DFT results

Crystal & Symmetry & System & Functional & Remark & Result \\
\hline
the reaction MoO2Cl2* + Si(CH3)3* → MoO2Cl* + SiCl(CH3)3* on Mo(110) & - & - & r2SCAN+rVV10//rev-vdW-DF2 & this method puts whole depositions too far uphill & reaction energy at infinite separation of the adsorbed species 1.39 eV \\
wurtzite ZnO & P63mc & Sn on Zn's site next to a vacancy of Zn, charge 0, atom: O with 3 Zn at 1.88 to 1.89 Å, 2.1 Å from the defect & DFT (r2SCAN) & - & ground-state Bader charge of O -1.24 e; Bader charge difference Δq of O (defective minus pristine crystal) 0.03 e \\
RuCp2 adsorbed on bare RuAl(110) & - & undissociated, 1.00 molecules/nm² & r2SCAN+rVV10 & at best metastable, as a reacted form is lower in r2SCAN+rVV10 & d_min(C_ads-Ru_surf) 2.46 Å; largest-magnitude change in C-H bond length on adsorption (signed) 0.032 Å; largest-magnitude change in Ru-C bond length on adsorption (signed) 0.025 Å; largest adsorption-induced change in C-C bond length 0.021 Å \\
Hf₀.₅Zr₀.₅O₂, tetragonal, S.G. P42/nmc, 6.25% of cation sites occupied by Ti & - & lattice-matched to the polar phase's (111) plane under -1% biaxial strain, own minimum-energy orientation, cation disorder from a single Hf₁₅Zr₁₅Ti₂O₆₄ SQS & r2SCAN+rVV10 & the tetragonal cell is distorted, and is tetragonal only on average & Q_Bader(Ti), mean 2.33 e; Q_Bader(Hf), mean 2.73 e; Q_Bader(Zr), mean 2.70 e; Q_Bader(O), mean -1.34 e \\
gas-phase reaction [Li(NEt2)]2 → 2 Li(NEt2) & - & - & a collision-limit estimate on PBE0-D3(BJ) & not checked against measurements & log10 of an upper bound on the high-pressure rate constant in s⁻¹ at 200 °C -5.6; log10 of an upper bound on the high-pressure rate constant in s⁻¹ at 300 °C -1.3; log10 of an upper bound on the high-pressure rate constant in s⁻¹ at 400 °C 1.6 \\
non-crystalline Al₂O₃ layer over a non-crystalline InGaZnO₄ underlayer & - & In atom (bonded to 2 O at 2.15 to 2.18 Å and 1 Al at 2.68 Å; 1.3 Å from the defect's centre; 1.1 Å into the amorphous Al2O3 from the interface) at an O vacancy (charge 0; 2.0 Å into the amorphous Al2O3 from the interface) in a stack & PBEsol ΔSCF on HSE06 geometries & atoms' shifts narrowly missed their lab check; one small model of the interface; includes a wider rearrangement of the stack; not converged with the cell's size & In 3d chemical shift relative to the same atom in the absence of the defect 0.05 eV; In 3d initial-state shift referenced to the same atom without the defect 0.29 eV \\
bare amorphous InGaZnO4 & - & surface O atom (bonded to Ga and In, and to Ga of the adsorbate; 0.3 Å below the adsorbate-free surface's top heavy atom) beside intact adsorbed GaCl3, coverage 0.86 per nm² & r2SCAN on r2SCAN+rVV10 geometries & one small patch, and a learned potential made the glass; partly dissociated, with a bond stretched by over 18% & ground-state Bader charge of O -1.25 e; Q_Bader of O (final state, incl. core-hole charge) -0.77 e \\
wurtzite-structure Al₀.₆₇Sc₀.₃₃N with 8.33% of its cation sites occupied by La & - & (0001) film, biaxial strain ε = +3%, one quasi-random cation arrangement in an Al₂₈Sc₁₆La₄N₄₈ cell & DFT (r2SCAN) & the same calculation in HSE06 missed its lab check & computed energy gap (counting any defect levels) 2.8 eV \\
gaseous RhCp(CO)(SMe2)⁺ & - & cation of: carbonyl(cyclopentadienyl)(dimethyl sulfide)rhodium & ωB97M-V//ωB97X-D3(BJ) & - & GS spin multiplicity 2 \\
the reaction Hacac* → acac* + H* on Ru(10-11) & - & Hacac: acetylacetone (enol), acac: acetylacetonate & harmonic transition-state theory on RPBE//rev-vdW-DF2 & - & log10(k_1/s⁻¹), forward step, T = 200 °C 6.9; log10(k_1/s⁻¹), forward step, T = 300 °C 8.0; log10(k_1/s⁻¹), forward step, T = 400 °C 8.8; common logarithm of the rate constant of the back reaction in s⁻¹ per site, at 300 °C and unit coverages 0.8; base-10 logarithm of the reactive sticking coefficient at 300 °C -10.3 \\
an O dangling bond (backed by two Al) with added H near the interface of amorphous Al2O3 on monolayer MoS2 & - & 2.1 Å into the amorphous Al2O3 from interface 2 & r2SCAN+rVV10 & one site in one model; a lower structure may be missing; not checked against measurements & binding energy (positive if bound) relative to interstitial H 6.5 Å into the amorphous Al2O3 (Fermi level at the VBM of monolayer MoS2) 1.45 eV; binding energy (positive if bound) relative to interstitial H 6.5 Å into the amorphous Al2O3 (Fermi level at mid-gap of monolayer MoS2) 1.45 eV; binding energy (positive if bound) relative to interstitial H 6.5 Å into the amorphous Al2O3 (Fermi level at the CBM of monolayer MoS2) 1.45 eV \\
polar orthorhombic (Pca21) ZrO2 with Bi on 6.25% of the cation sites and compensating vacancies on 1.56% of the O sites & - & stress-free, one quasi-random Zr30Bi2O63 cell & DFT (LDA) & not checked against measurements & arithmetic mean of the Voigt and Reuss bulk moduli 208 GPa; polycrystalline shear modulus in the Hill approximation 100 GPa \\
beta-Ga₂O₃ & - & O vacancy defect (Vac_O), charge +2, on the Ga site with 4 O at 1.84 to 1.87 Å and the O site with 4 Ga at 1.87 to 2.08 Å, atom: Ga with 5 O at 1.85 to 2.04 Å, 2.2 Å from the defect & DFT (r2SCAN) & - & ground-state Bader charge of Ga 1.95 e; Bader charge difference Δq of Ga (defective minus pristine crystal) -0.05 e \\
atomic Cl adsorbed on fluorinated rutile TiO2(110), with 5.2 terminal F and 5.2 bridging F per nm² & - & coverage of 0.87 nm⁻² & rev-vdW-DF2//r2SCAN+rVV10 & not checked against measurements; a self-trapped state could be lower; the gap nearly closes, so it's sensitive to the cell and method; depends on the slab's thickness; the surface is metastable, as it has a lower form; a bond of the surface opens & adsorption energy, negative when adsorption is favourable -0.80 eV; adsorption energy relative to ½ Cl₂ 0.62 eV \\
wurtzite GaN co-doped with Be (8.33% of cation sites) and Si (8.33% of cation sites) & - & no applied stress, one SQS realization with cell contents Ga₄₀Be₄Si₄N₄₈ & DFT (LDA) & not checked against measurements & v_L along c at constant D 8.37 km s⁻¹ \\
Al/Rh-terminated RhAl(110) with adsorbed AlClF₂ & - & - & RPBE//rev-vdW-DF2 & the same calculation in rev-vdW-DF2 missed its lab check; some starts fell apart, so it may be short-lived & surface binding energy of the adsorbate, E_b (negative if bound) -1.20 eV; reaction energy to form it from solid aluminum and gaseous HCl, HF and H₂ -4.51 eV \\
unsupported 4-cation-layer Hf₀.₅Zr₀.₅O₂ (101) slab cleaved from the tetragonal P42/nmc phase & - & Miller indices referred to a 3.6 × 3.6 × 5.2 Å cell, alternating Hf and Zr planes, clean surface & r2SCAN+rVV10 & the same calculation in HSE06 missed its lab check; the k-mesh can miss a band edge & ionization energy (IE) from the bulk VBM to the higher of the two faces' vacuum levels 7.66 eV; bulk-based ionization potential (IP) of the surface with lower E_vac 7.64 eV \\
dissociative attachment of a free electron to GeH(OH)₂ (gas phase, products Ge(OH)₂⁻ and H) & - & - & PBE0-D3(BJ)//ωB97X-D3(BJ) & not checked against measurements & thermodynamic energy threshold E_thr at 0 K 0.96 eV \\
the Al vacancy on Al/Ni-terminated CsCl-type NiAl(211) & - & ideal cut & PBEsol + transition-state theory with r2SCAN vibrations & the same calculation in r2SCAN missed its lab check on pure metals' adatoms; a lower path may exist & log10 of the single-defect diffusivity transverse to [01-1] in cm² s⁻¹ at 300 °C -16.9; log10 of the mass-transfer surface diffusivity δ_s·D_s in cm^3/s across [01-1] at 100 °C, stoichiometric composition -43.2; log10 of the mass-transfer surface diffusivity δ_s·D_s in cm^3/s across [01-1] at 300 °C, stoichiometric composition -31.3; log10 of the mass-transfer surface diffusivity δ_s·D_s in cm^3/s across [01-1] at 400 °C, stoichiometric composition -28.0 \\
wurtzite AlN with Mg on 16.7% of the cation sites and Hf on 16.7% of the cation sites & - & (0001) film at 0% biaxial strain, one quasi-random Al32Mg8Hf8N48 cell & DFT (r2SCAN) & not checked against measurements & a lattice parameter 3.239 Å; c 5.046 Å \\
Si(001)-(2×1):H & - & reaction Si3H8(g) + H* → SiH3* + Si2H6(g) (exchange with a surface group; the molecule's Si atom gives one of its own H atoms to the leaving group, and takes the surface's) at a surface Si atom, periodic surface cell, 2.36 nm² & transition-state theory on RPBE//r2SCAN+rVV10 & not checked against measurements & log10 of the gas-surface reaction rate in s⁻¹ per free site at a reactant gas pressure of 1 Torr and 400 °C -14.5; log10 of the gas-surface reaction rate in s⁻¹ per free site at a reactant gas pressure of 1 Torr and 600 °C -10.9; log10 of the gas-surface reaction rate in s⁻¹ per free site at a reactant gas pressure of 1 Torr and 800 °C -8.5; log10 of the gas-surface reaction rate in s⁻¹ per free site at a reactant gas pressure of 1 Torr and 1000 °C -6.9 \\
SiC adspecies on the Si termination of tetragonal MoSi₂(112) & - & - & RPBE//rev-vdW-DF2 & the same calculation in rev-vdW-DF2 missed its lab check; the surface itself rearranges & formation energy referenced to gas-phase CH₄, SiH₄ and H₂ 1.89 eV \\
(101) surface of α-cristobalite SiO₂ with a single-silanol density of 4.9 nm⁻² & - & etch step (*O)3Ti(OH) + HCl(g) → (*O)3TiCl + H2O(g) (HCl replacing OH; Ti in place of the reacting Si atom), supercell cross-section 1.63 nm² & HSE06-D3(BJ)//r2SCAN+rVV10 with a CCSD(T) cluster correction & r2SCAN+rVV10 missed its lab check on barriers; a higher saddle may lie on the way; the saddle covers only a later part of the step; the saddle covers only part of the step & backward barrier from the surface-bound products 0.27 eV \\
neutral K atom interacting with a neutral Ti atom in vacuum & - & lowest-energy electronic solution found, head-on encounter, energy as E_CM & scalar-relativistic MP2 & not checked against measurements; less sure, as one determinant describes the pair poorly & classical turning point at 1 eV 2.408 Å; classical turning point at 3 eV 1.942 Å; classical turning point at 1000 eV 0.4794 Å \\
phosphosilicate glass (P/Si molar ratio 0.125, simulated as Si₃₂P₄O₇₄) & - & one triplet O2 molecule & r2SCAN on r2SCAN+rVV10 geometries & not checked against measurements; the glass is a bond-switching model; the search can miss sites where the gas takes an electron or reacts & median permeation barrier over 5 cells (highest point on the lowest-barrier path through the glass, relative to the free gas) 0.79 eV; migration barrier from the lowest-energy site to the highest saddle point on the most favorable path through the glass, median across 5 simulation cells 0.87 eV \\
reaction of GeH₃-OH with H₃PO₄ in water that breaks the Ge-O bond & - & 1 M etchant, 3 more waters treated explicitly, associative channel & PBE0-D3(BJ)/SMD//B3LYP-D4 & this method missed its lab check; the change with temperature is unreliable & log10(k_Eyring/s⁻¹) per bond at 80 °C with 1 mol/L etchant 4.0; log10(k_Eyring/s⁻¹) per bond at 160 °C with 1 mol/L etchant 4.0 \\
interstitial Al in amorphous HfO₂ & - & charge state +3, E_F at midgap, averaged over the lowest-energy site of each cell & PBEsol on r2SCAN geometries & not checked against measurements; a learned potential made the glass; the glass settled further in some cells & solution energy relative to bulk Al -3.07 eV; solution energy relative to a free aluminum atom -6.88 eV \\
OH adlayer on the Al-terminated Al₃Ti (110) facet & - & cell cross-section 1.4 nm^2 & RPBE//rev-vdW-DF2 & not checked against measurements & mean energy of formation per adsorbate from H₂O(g) and H₂(g) at 0.7 per nm² -0.93 eV \\
L12 Mg₃In & Pm-3m & J ⟂ [10-1] within the (111) surface plane, single crystal, Fuchs-Sondheimer-type diffuse surfaces with p = 0 & r2SCAN + a Boltzmann size-effect model & not checked against measurements; its bulk resistivity comes from a calculation that missed its lab check & resistivity of a 5 nm wide square wire at 295 K 25.5 μΩ·cm; resistivity of a 10 nm wide square wire at 295 K 15.7 μΩ·cm; resistivity of a 20 nm wide square wire at 295 K 10.8 μΩ·cm \\
β-Si₃N₄(0001) slab with 6.0 NH₂ and 6.0 NH surface sites per nm² & - & reaction N-H* + SiH2Cl2 → N-SiHCl2* + H2 (first ligand exchange), slab area 1.50 nm² per cell & r2SCAN+rVV10 & other bonds change too & computed HOMO–LUMO gap of the thin slab after reaction (including surface states, any gaseous by-product removed) 4.03 eV \\
cubic BAs & F-43m & under [100] uniaxial tensile stress & RPBE & not checked against measurements & nominal tensile strain at the stress maximum 30 % \\
reaction BH₂(PH₃)(g) + e⁻ → BH₂(g) + PH₃⁺(g) + 2e⁻ & - & - & PBE0-D3(BJ)//ωB97X-D3(BJ) & not checked against measurements & thermodynamic energy threshold E_thr at 0 K 11.43 eV \\